According to r2SCAN, Li4InF7 (space group F-43m) has a mean Bader basin volume V$_{Bader}$ of Li of 2.9 Å^3, a mean Bader basin volume V$_{Bader}$ of In of 11.2 Å^3 and a mean Bader basin volume V$_{Bader}$ of F of 16.9 Å^3.
At the r2SCAN+rVV10 level, hexagonal Y$_{6}$PdSb$_{2}$ (yttrium palladium antimonide) (space group P-62m, #189) shows an electronic density of states at the Fermi level N(E$_{F}$) of 0.62 per eV per atom.
At the r2SCAN level, Y2GaSi (space group Amm2) shows an electronic density of states at the Fermi level N(E$_{F}$) of 0.33 per eV per atom.
At the r2SCAN level, triclinic Bi$_{4}$(BO$_{3}$)$_{4}$(O$_{2}$) (space group P-1, #2) shows an energy above hull (E$_{hull}$) of 68 meV/atom, a cohesive energy (E$_{coh}$) of 5.09 eV atom⁻¹, a calculated density of 6.31 g/cm³ and a formation enthalpy with spin-orbit coupling of -1.649 eV atom⁻¹.
According to r2SCAN + spin-orbit coupling, C9H20Br4ClN (space group I-4) has a magnitude of the valence-band spin splitting of 9 meV, a k-linear spin-splitting coefficient of the valence band of 0.10 eV Å and a conduction-band spin splitting of 0.00 meV.
According to r2SCAN, monoclinic V-Ga-Al compound V$_{4}$GaAl$_{3}$ (space group C2/m, #12) has an elastic constant C$_{44}$ of 130 GPa, an elastic constant C$_{55}$ of 67.0 GPa, an elastic constant C$_{66}$ of 153 GPa, an elastic constant C$_{15}$ of 24.2 GPa, an elastic constant C$_{25}$ of 17.1 GPa and an elastic constant C$_{35}$ of 4.3 GPa.
According to r2SCAN+U, ScHfWO6 (space group P42nm) has a K/G of 2.20, a longitudinal wave velocity of 6.77 km s⁻¹, a transverse elastic wave velocity v$_{t}$ of 3.60 km s⁻¹, an average speed of sound of 4.02 km s⁻¹, a θ$_{D}$ of 523 K and a minimum lattice contribution to the thermal conductivity of 1.5 W/(m·K).
At the HSE06 level, monoclinic Bi$_{4}$CoAl$_{7}$O$_{18}$ (bismuth cobalt aluminum oxide) (space group P2, #3) shows a theoretical minimum direct band gap of 3.93 eV and a theoretical E$_{gap}$ with SO coupling of 3.74 eV.
At the r2SCAN+rVV10 level, Hf2I3Br3 (space group P-62m) shows a mean Bader basin volume V$_{Bader}$ of Hf of 14.4 Å^3, a mean Bader basin volume V$_{Bader}$ of I of 44.6 Å^3 and a mean Bader basin volume V$_{Bader}$ of Br of 38.0 Å^3.
According to r2SCAN, tetragonal LaAuAs$_{2}$ (lanthanum gold arsenide) (space group P4/nmm, #129) has an electronic density of states at the Fermi level N(E$_{F}$) of 0.23 per eV per atom.
At the r2SCAN level, tetragonal Hf-Mn-Rh compound Hf$_{2}$MnRh (space group P4/mmm, #123) shows a real part of the dielectric function at 633 nm of 9.5 and an imaginary permittivity ε″ at 633 nm of 22.
According to r2SCAN+rVV10, monoclinic Y$_{6}$SiP$_{2}$Te$_{3}$ (space group C2/m, #12) has a reflectance at 450 nm of 31 %, a reflectance at 550 nm of 30 %, a reflectance at 633 nm of 32 % and a reflectance at 650 nm of 32 %.
According to r2SCAN, tetragonal Hf-Nb-Mo compound HfNbMo (space group I4mm, #107) has a shortest Nb–Mo distance of 2.72 Å and a shortest Hf–Mo distance of 2.90 Å.
At the r2SCAN level, tetragonal Mo-Ru-Ga compound MoRu$_{4}$Ga$_{3}$ (space group I4/mmm, #139) shows an atomic volume of 13.8 Å^3/atom.
At the HSE06 level, monoclinic SrPd$_{2}$S$_{4}$ (strontium palladium sulfide) (space group P2$_{1}$/m, #11) shows a theoretical minimum direct band gap of 1.95 eV and a theoretical E$_{gap}$ with SO coupling of 1.72 eV.
At the r2SCAN level, cubic Pt$_{3}$Bi$_{2}$S$_{2}$ (platinum bismuth sulfide) (space group I2$_{1}$3, #199) shows a magnitude of the S quadrupole coupling constant of 5.81 MHz and a highest nuclear quadrupole resonance frequency of sulfur of 2.90 MHz.